Simulation summary

GGA-PBEsol run on Sc2AlGaP4 in P4/mmm finished: density of states within about 0.2 eV of the Fermi level = 0.273 states/eV per atom
GGA-PBEsol run on MoAg6 in Fm-3m, uniaxial strain ε = -0.5% along [111] finished: density of states within about 0.2 eV of the Fermi level = 0.503 states/eV per atom, spin polarisation near the Fermi level = -5.92 %, largest spin moment on one atom = 2.317 μB, energy relative to the unstrained cell = 0.106 meV/atom, uniaxial stress, positive in tension = -0.405 GPa
RPBE run on La2FeAlO6 in P4/mmm finished: density of states within about 0.2 eV of the Fermi level = 0.317 states/eV per atom, spin polarisation near the Fermi level = -49.71 %
revTPSS run on Fe2Co3Cu3 in P-4m2 finished: density of states within about 0.2 eV of the Fermi level = 0.658 states/eV per atom, spin polarisation near the Fermi level = -53.56 %, largest spin moment on one atom = 2.772 μB
GGA-PBEsol run on ZrTi3Si4 in Pmmm finished: density of states within about 0.2 eV of the Fermi level = 0.563 states/eV per atom
GGA-PBEsol run on Ti4C3N in Pm-3m, in the Zr4C3N lattice finished: density of states within about 0.2 eV of the Fermi level = 0.292 states/eV per atom
GGA-PBE run on Fe3Si in Pm-3n finished: density of states within about 0.2 eV of the Fermi level = 0.793 states/eV per atom, spin polarisation near the Fermi level = -4.54 %, largest spin moment on one atom = 2.091 μB; vs lab value: Fe3Si (DO3, Fm-3m): ordered moment 2.23 μB (for Fe, D site, 8 nearest Fe neighbours, neutron diffraction)
PBE+D3(BJ) run on PtSSe in C2/m, uniaxial strain ε = -1% along [001] (remark: doubtful) finished: density of states within about 0.2 eV of the Fermi level = 0.133 states/eV per atom